DFT results

Q: What does r2SCAN+U+rVV10 give for K3MoCl6 in P21/c?
A: The separation of the two highest valence bands in the VBM spin channel is 0.00 eV.

Task: estimate the r2SCAN+rVV10 result for Ba2ZnNpS5 in Cmc21.
Answer: separation of the two highest valence bands in the VBM spin channel 0.00 eV

Task: estimate the r2SCAN+rVV10 result for CsHgGa2I8 in P-3.
Answer: separation of the two highest valence bands in the VBM spin channel 1.30 eV

Q: What does r2SCAN+U give for red bronze KMo3O9 in C2/m?
A: The separation of the two highest valence bands in the VBM spin channel is 1.96 eV.

Q: What does r2SCAN+U give for Ba2MnPdO6 in R-3m?
A: The separation of the two highest valence bands in the VBM spin channel is 0.01 eV.

Q: What does r2SCAN+rVV10 give for Fr2LiEuCl6 in Fm-3m?
A: The separation of the two highest valence bands in the VBM spin channel is 0.00 eV and the splitting between the highest spin-up and highest spin-down valence states is 0.20 eV.

Task: estimate the r2SCAN+rVV10 result for Ba3EuI8 in I4/mmm.
Answer: separation of the two highest valence bands in the VBM spin channel 0.03 eV and splitting between the highest spin-up and highest spin-down valence states 2.01 eV

Q: What does r2SCAN+U give for Fr2CeAgBr6 in Fm-3m?
A: The separation of the two highest valence bands in the VBM spin channel is 0.77 eV and the splitting between the highest spin-up and highest spin-down valence states is 0.73 eV.

Task: estimate the r2SCAN+rVV10 result for Cs2PdRh2S4 in Fmmm.
Answer: separation of the two highest valence bands in the VBM spin channel 0.02 eV

Q: What does DFT-r2SCAN give for YVN2 in P63/mmc?
A: The separation of the two highest valence bands in the VBM spin channel is 0.00 eV.

Task: estimate the r2SCAN+U result for Mn2V3O8 in C2/m.
Answer: separation of the two highest valence bands in the VBM spin channel 0.01 eV

Task: estimate the r2SCAN+U result for CoCrO4 in Pnma.
Answer: separation of the two highest valence bands in the VBM spin channel 0.06 eV

Task: estimate the r2SCAN+U result for AgCuFeO4 in C2/m.
Answer: separation of the two highest valence bands in the VBM spin channel 0.21 eV

Task: estimate the r2SCAN+U result for MnAlF5 in C2/c.
Answer: separation of the two highest valence bands in the VBM spin channel 0.65 eV

Task: estimate the DFT-r2SCAN result for Rb3PbNp2O9 in P-3m1.
Answer: separation of the two highest valence bands in the VBM spin channel 0.51 eV

Q: What does r2SCAN+rVV10 give for GaNpSn2Br8 in P2/m?
A: The separation of the two highest valence bands in the VBM spin channel is 0.00 eV.

Task: estimate the r2SCAN+U result for FrMnAlF6 in Imma.
Answer: separation of the two highest valence bands in the VBM spin channel 0.38 eV

Q: What does DFT-r2SCAN give for SrCaMnS3 in Cmcm?
A: The separation of the two highest valence bands in the VBM spin channel is 0.00 eV.

Q: What does r2SCAN+rVV10 give for C4H12CuN2O6 in C2/c?
A: The separation of the two highest valence bands in the VBM spin channel is 0.00 eV.

Q: What does r2SCAN+U give for CuCoO3 in R-3?
A: The separation of the two highest valence bands in the VBM spin channel is 0.01 eV.

Q: What does r2SCAN+U give for fresnoite-type Na2VO(P2O7)?
A: The separation of the two highest valence bands in the VBM spin channel is 1.69 eV.

Task: estimate the r2SCAN+U result for NiVSbO6 in P-31c.
Answer: separation of the two highest valence bands in the VBM spin channel 0.04 eV

Task: estimate the r2SCAN+U result for Li2FeGaO4 in P2/m.
Answer: separation of the two highest valence bands in the VBM spin channel 0.12 eV

Task: estimate the DFT-r2SCAN result for Y2CuGe2O8 in Cm.
Answer: separation of the two highest valence bands in the VBM spin channel 0.00 eV

Task: estimate the DFT-r2SCAN result for CoSF in P2/m.
Answer: separation of the two highest valence bands in the VBM spin channel 0.14 eV

Task: estimate the r2SCAN+U+rVV10 result for RbKCoCl4 in P21/m.
Answer: separation of the two highest valence bands in the VBM spin channel 0.00 eV

Task: estimate the r2SCAN+U result for MnO(SeO4) in C2/c.
Answer: separation of the two highest valence bands in the VBM spin channel 0.02 eV

Task: estimate the r2SCAN+rVV10 result for U2O3Br4 in C2/m.
Answer: separation of the two highest valence bands in the VBM spin channel 0.00 eV

Q: What does r2SCAN+rVV10 give for C10H12Cu2N10O2 in P21/c?
A: The separation of the two highest valence bands in the VBM spin channel is 0.00 eV.

Task: estimate the r2SCAN+U result for Ca2AcUO6 in R3.
Answer: separation of the two highest valence bands in the VBM spin channel 1.34 eV and splitting between the highest spin-up and highest spin-down valence states 1.29 eV

Task: estimate the DFT-r2SCAN result for CuSbBO5 in C2/c.
Answer: separation of the two highest valence bands in the VBM spin channel 0.14 eV

Q: What does r2SCAN+rVV10 give for KSr2PuBr8 in P2/m?
A: The separation of the two highest valence bands in the VBM spin channel is 0.04 eV and the splitting between the highest spin-up and highest spin-down valence states is 1.23 eV.